[r²SCAN+rVV10] SiH(NMe2)3 adsorbed on bare Cu(100), coverage 0.99 per nm², intact: shortest bond from adsorbate Si to surface Cu = 2.76 Å, shortest bond from adsorbate N to surface Cu = 2.21 Å, shortest bond from adsorbate H to surface Cu = 1.72 Å, largest change in Si-N bond length on adsorption = 0.066 Å, largest change in C-N bond length on adsorption = 0.037 Å, largest change in Si-H bond length on adsorption = 0.027 Å